Calculated properties

Q: What does r2SCAN give for Pt3PdLa2Si4 (P-4m2)?
A: The elastic modulus c11 is 239 GPa, the elastic modulus c12 is 78.6 GPa, the elastic modulus c13 is 121 GPa, the elastic modulus c33 is 219 GPa, the elastic modulus c44 is 78.4 GPa and the elastic modulus c66 is 36.5 GPa.

Q: What does r2SCAN give for CsRbMgPb (P21/m)?
A: The formation energy from the elements is -0.24 eV/atom.

Task: estimate the r2SCAN result for ThNiSi3 (Cmmm).
Answer: Th 6d projected DOS at the Fermi level (states/eV per Th atom) 0.31, Th 5f projected DOS at the Fermi level (states/eV per Th atom) 0.28, Ni 3d projected DOS at the Fermi level (states/eV per Ni atom) 0.21 and Si 3p projected DOS at the Fermi level (states/eV per Si atom) 0.16

Task: estimate the r2SCAN result for Zn2Ca5 (C2/c).
Answer: formation energy from the elements -0.14 eV/atom

Task: estimate the r2SCAN result for Al2CaSi2O8 (P-1).
Answer: elastic modulus c45 3.7 GPa, elastic modulus c46 0.8 GPa and elastic modulus c56 2.1 GPa

Q: What does r²SCAN+rVV10 give for Bi2GaLiRb2 (Ibam)?
A: The mean atoms-in-molecules (AIM) basin volume for Rb is 32.0 Å^3, the mean atoms-in-molecules (AIM) basin volume for Li is 4.5 Å^3, the mean atoms-in-molecules (AIM) basin volume for Ga is 21.4 Å^3 and the mean atoms-in-molecules (AIM) basin volume for Bi is 56.0 Å^3.

Task: estimate the r2SCAN result for ZnCa3Ge3 (C2/m).
Answer: elastic modulus c46 2.8 GPa

Q: What does r²SCAN+rVV10 give for C8H10Cl2MnN4O2 (C2/c)?
A: The electron effective mass along b is 4.0 m_0, the electron effective mass at 19° from c* is 7.0 m_0 and the effective electron mass at 19° to the a direction is 39 m_0.

Task: estimate the r²SCAN+rVV10 result for TiBa2S4 (P2_1/c).
Answer: energy offset between the first and second valence bands 0.00 eV

Q: What does r²SCAN+rVV10 give for RuSb2Te (Immm)?
A: The optical reflectivity R at 450 nm is 51 %, the optical reflectivity R at 550 nm is 51 %, the optical reflectivity R at 633 nm is 49 % and the optical reflectivity R at 650 nm is 49 %.

Q: What does r2SCAN give for TlPd6Ti (P4/mmm)?
A: The occupation n_6p per Tl atom is 1.8 and the band center ε_6p − EF of occupied Tl states is -3.60 eV.

Task: estimate the r2SCAN result for AuZr4C2S (P-6m2).
Answer: shortest Zr–C distance 2.32 Å, shortest Zr–S distance 2.67 Å and shortest Zr–Au distance 2.96 Å

Task: estimate the r2SCAN result for Al2PdBa2 (R-3m).
Answer: cell volume per atom 33.5 A^3/atom

Task: estimate the r2SCAN result for Ga2Pd8Hf (C2/m).
Answer: mean atoms-in-molecules (AIM) charge on Hf 1.87 e, mean atoms-in-molecules (AIM) charge on Pd -0.40 e and mean atoms-in-molecules (AIM) charge on Ga 0.66 e

Q: What does r²SCAN+rVV10 give for CuRhSr2 (R3m)?
A: The real permittivity ε′ at 633 nm is -0.19 and the imaginary dielectric function ε2(633 nm) is 13.

Task: estimate the r²SCAN+U+rVV10 result for WNa2Cl6 (P2_1/c).
Answer: maximum spin moment within an atomic sphere 1.27 Bohr magnetons and relative energy of the lowest-lying non-altermagnetic spin structure (lowest altermagnet taken as zero) -1.1 meV per magnetic atom